Computed values

Compound	Symmetry	System	Method	Remark	Result
LaY₂Ni₄Zn₂	No. 12	Ti_Y, on 1 of 8 sublattice sites	HSE12s	-	density of states within about 0.4 eV of the Fermi energy 0.546 states/eV per atom
Nb₂Si (101) surface	No. 140	3.9 Å slab	r²SCAN	-	electron work function 4.01 eV
Ba₂CuO₃	No. 71	Al_Cu, on 1 of 5 sublattice sites	r²SCAN	-	cell parameter a 3.754 Å; unit-cell parameter b 4.268 Å; lattice parameter c 12.94 Å; avg. dopant–NN distance (4 neighbors) 1.831 Å; relative change in volume per atom 1.533 %
LiSb₃O₄Cl₂ (110) surface	No. 38	5.6 Å slab	HSE	doubtful: the cell's symmetry or starting geometry may have kept it from a lower structure	IP 5.83 eV
Hf₂SnSb₃	No. 115	neutral v_Sb (5-fold site), 24-atom host supercell, chemical potentials taken from the elemental phases	r2SCAN-L	doubtful: it includes the strain energy of another functional's geometry	formation energy 2.34 eV
yttrium indium oxide (YInO₃)	No. 185	Bi_In, on 1 of 6 sublattice sites	r2SCAN+D3(BJ)	-	substitution energy 2.18 eV
Ru2Co3Ni	P3m1	-	PET-OMat-S (machine-learned potential)	-	min. optical phonon freq. at Γ (imag. as negative) 79.75 cm^-1
CsRb3Li2Sb2	Pm	-	PBE0	-	theoretical bandgap energy 1.96 eV
Pd₂Sn₄Sb (0001) surface	No. 166	9.5 Å slab	r²SCAN	-	mean nearest-neighbour distance 2.787 Å; slab thickness between the outermost nuclei 7.493 Å; shortest nearest-neighbor distance 2.777 Å
ordered Zr₀.₇₅Ti₀.₂₅NH	No. 107	-	MS0	doubtful: it includes the strain energy of another functional's geometry	heat of formation -0.99 eV/atom
Ca₃Ag₂Zn	No. 12	Cd_Ag, on 1 of 8 sublattice sites	rev-vdW-DF2	doubtful: it includes the strain energy of another functional's geometry	substitution energy -0.02 eV
InAlPSb	P3m1	-	GGA-PBEsol	without LO-TO splitting	highest-frequency Γ mode without LO–TO splitting 404 cm^-1
MgLaCoAl₂	No. 123	-	BEEF-vdW	doubtful: the average over energy may be far from the value at the Fermi level itself, and can even change the other way	density of states within about 0.4 eV of the Fermi energy 0.451 states/eV per atom
RbCsAu4As2	F222	-	r2SCAN+rVV10	doubtful	RI at 589 nm 3.074
MgW4Ir5	P4/mmm	-	r²SCAN	-	density of states within about 0.2 eV of the Fermi energy 0.430 states/eV per atom
ordered Ta₀.₂₅Nb₀.₇₅W₀.₇₅Mo₀.₂₅	No. 160	Hf_Ta, on 1 of 4 sublattice sites	r2SCAN+SOC	-	density of states within about 0.4 eV of the Fermi energy 0.762 states/eV per atom
Sc₆PtSe₂ (101̄0) surface	No. 189	6.5 Å slab	MS-B86bl	doubtful: it includes the strain energy of another functional's geometry	surface formation energy 0.69 J/m^2
LaAl₃Ge₂	No. 194	Cd_Al (7-fold site), on 1 of 18 sublattice sites	HSE	-	substitution energy 0.45 eV
LaCu4Ga	F-43m	Au substituting for Cu, 1 in 16	optPBE-vdW	-	substitution energy -0.50 eV
ordered Mg₀.₅Zn₀.₅O (100) surface	No. 59	7.5 Å slab	HSE	-	IP 5.70 eV
Sc₆GeAs₂Te₃	No. 2	-	HSE	-	density of states within about 0.4 eV of the Fermi energy 0.312 states/eV per atom
MgMnAu2	P4/mmm	(110) surface, 4.5 Å film	mBEEF	doubtful	density of states within about 0.2 eV of the Fermi energy 0.434 states/eV per atom; spin polarisation of the electronic states near the Fermi level -19.43 %
BaZnTiSe4	P4/nbm	(101) surface, 9.6 Å film	DFT-LDA	doubtful: it includes the strain energy of another functional's geometry	surface formation energy 0.56 J/m^2
CuC₄N₂H₄Cl₂	No. 12	two-dimensional structure, N = 2 layers	r2SCAN+D3(BJ)	-	energy of cleavage 0.34 J/m^2